Simulation summary

amorphous InGaZnO4 of low density (5.24 g/cm³), In atom (bonded to 4 O at 2.02 to 2.17 Å), defect-free, quenched sample 4 / HSE06 on r2SCAN geometries (remark: such values missed their lab check, which had only other elements; a learned potential made the glass) / ¹¹⁵In C_Q: 344 MHz